DFT results

Calculations on nitrogen trapped by the aluminum vacancy in Al1 C1 Ti2 (space group P6$_{3}$/mmc) (N next to 2 Al and 2 Ti) with r²SCAN yield a minimum N-Al distance of 1.95 angstrom, a minimum N-Ti distance of 2.07 angstrom and a d(N–V_Al) with the vacancy at the nearest ideal Al site of 1.66 angstrom.
Calculations on the Co-N pair (Co on Al's site and interstitial N) in Al (space group Fm-3m) (108-site supercell, 4.30 Å apart, sharing 1 host neighbour, N beside 4 Al) with r²SCAN yield a minimum N-Al distance of 1.86 angstrom.